{"compound": "Ba2Hg3Ga", "space_group": "Pmm2", "method": "PET-OMat-S (machine-learned potential)", "remark": "doubtful: it relaxed to a cell whose proportions differ from the given one's by over 8%", "ΔEf [eV atom⁻¹]": -0.46}
{"compound": "orthorhombic Co3Al2Ge", "space_group": "Cmmm, no. 65", "method": "r²SCAN", "ΔEf [eV atom⁻¹]": -0.38}
{"compound": "tetragonal CaMgAu2", "space_group": "P4/mmm, no. 123", "method": "r²SCAN", "ΔEf [eV atom⁻¹]": -0.70}
{"compound": "BaYCu2Ge2", "space_group": "P-3m1", "method": "PET-OMat-S (machine-learned potential)", "ΔEf [eV atom⁻¹]": -0.55}